First-principles data

DFT-r2SCAN run on NiPt₆Al₂ (010) surface [#69] (remark: on (010), next to Pt) finished: energy barrier for H₂O dissociation from the molecularly adsorbed state (r²SCAN) = 1.02 eV, energy barrier for dissociating gaseous H₂O on the surface (r²SCAN) = 0.67 eV, r2SCAN final-state (FS) energy of H₂O split into neighbouring adsorbates = 0.06 eV, transition-state (TS) energy for H₂O splitting at the r2SCAN level = 0.67 eV
DFT-r2SCAN run on Ir3Si [I4/mcm], (101) surface (remark: on (101), next to Ir) finished: energy barrier for H₂O dissociation from the molecularly adsorbed state (r²SCAN) = 0.80 eV, energy barrier for dissociating gaseous H₂O on the surface (r²SCAN) = 0.16 eV, r2SCAN final-state (FS) energy of H₂O split into neighbouring adsorbates = -0.51 eV, transition-state (TS) energy for H₂O splitting at the r2SCAN level = 0.16 eV
DFT-r2SCAN run on Nb₂InC MAX phase (0001) surface [#194] (remark: on the Nb side of (0001), nearest to Nb) finished: energy barrier for H₂O dissociation from the molecularly adsorbed state (r²SCAN) = 0.30 eV, transition-state (TS) energy for H₂O splitting at the r2SCAN level = -0.45 eV
DFT-r2SCAN run on CoNi₃Si₄ (011) surface [#6] (remark: on the first side of (011), O next to Si, H to Co) finished: energy barrier for H₂O dissociation from the molecularly adsorbed state (r²SCAN) = 0.37 eV, transition-state (TS) energy for H₂O splitting at the r2SCAN level = -0.25 eV
DFT-r2SCAN run on Nb₃Sb (100) surface [#223] (remark: on (100), next to Nb) finished: energy barrier for H₂O dissociation from the molecularly adsorbed state (r²SCAN) = 0.37 eV, transition-state (TS) energy for H₂O splitting at the r2SCAN level = -0.45 eV, r2SCAN final-state (FS) energy of H₂O split into neighbouring adsorbates = -2.31 eV
DFT-r2SCAN run on Bi₃Se₂S₂ (111) surface [#12] (remark: on the BiSeS side of (111), O next to Bi, H to S) finished: energy barrier for H₂O dissociation from the molecularly adsorbed state (r²SCAN) = 0.51 eV, r2SCAN final-state (FS) energy of H₂O split into neighbouring adsorbates = 0.06 eV, transition-state (TS) energy for H₂O splitting at the r2SCAN level = 0.08 eV
DFT-r2SCAN run on MgRh₂IrGaGe (001) surface [#62] (remark: on (001), O next to Mg, H to Ir) finished: energy barrier for H₂O dissociation from the molecularly adsorbed state (r²SCAN) = 0.59 eV, transition-state (TS) energy for H₂O splitting at the r2SCAN level = -0.2 eV
DFT-r2SCAN run on Mg₂In₁₂Sn₁₀PTe₂₃ (103) surface [#44] (remark: on the MgIn9Sn2PTe11 side of (103), O next to Mg, H to P) finished: energy barrier for H₂O dissociation from the molecularly adsorbed state (r²SCAN) = 0.52 eV, transition-state (TS) energy for H₂O splitting at the r2SCAN level = -0.28 eV
DFT-r2SCAN run on Zr₂AuN (010) surface [#63] (remark: on (010), O next to Zr, H to Au and Zr) finished: energy barrier for H₂O dissociation from the molecularly adsorbed state (r²SCAN) = 0.48 eV, transition-state (TS) energy for H₂O splitting at the r2SCAN level = -0.19 eV, r2SCAN final-state (FS) energy of H₂O split into neighbouring adsorbates = -1.88 eV
DFT-r2SCAN run on Hf₄TiN₅ (101̄10) surface [#166] (remark: on (1 0 −1 10), O next to Hf, H to Hf and N) finished: energy barrier for H₂O dissociation from the molecularly adsorbed state (r²SCAN) = 0.28 eV, transition-state (TS) energy for H₂O splitting at the r2SCAN level = -0.55 eV
DFT-r2SCAN run on Ta₃Al₃C (111) surface [#227] (remark: on the Al side of (111), O next to Al and Ta, H to Ta) finished: energy barrier for H₂O dissociation from the molecularly adsorbed state (r²SCAN) = 0.33 eV, r2SCAN final-state (FS) energy of H₂O split into neighbouring adsorbates = -3.23 eV, transition-state (TS) energy for H₂O splitting at the r2SCAN level = -0.48 eV
DFT-r2SCAN run on NiPt₅GaAl (112) surface [#123] (remark: on (112), O next to Al, H to Pt) finished: energy barrier for H₂O dissociation from the molecularly adsorbed state (r²SCAN) = 0.47 eV, transition-state (TS) energy for H₂O splitting at the r2SCAN level = -0.15 eV, r2SCAN final-state (FS) energy of H₂O split into neighbouring adsorbates = -0.91 eV